Computed values

hydroxylated α-cristobalite SiO2(101) (single silanols, 4.9 OH/nm²), C atom (in C2H6AlO3; bonded to 3 H and Al) of the adsorbed product of the step O-AlMe2* + O3 → O-AlMe(CH2-OOOH)* (earlier: AlMe3 monomer binds at O-H and loses Me as CH4), at a coverage of 0.61/nm²; PBEsol ΔSCF on r2SCAN+rVV10 geometries (remark: not checked against measurements; the product may have lower forms); C 1s BE shift from the vapor-phase AlMe3 value for C with bonds to 3 H and Al: -0.10 eV